KCdNpCl6 (space group P-31c, No. 163) by hybrid DFT (HSE06) => calculated bandgap 3.41 eV
AgPdSbO4 (space group Imma, No. 74) by hybrid DFT (HSE06) => calculated bandgap 1.60 eV
C11H8N3NiS4 (space group P-1, No. 2) by hybrid DFT (HSE06) => calculated bandgap 1.07 eV
Y2MgMnO6 (space group C2/m, No. 12) by hybrid DFT (HSE06) => calculated bandgap 4.22 eV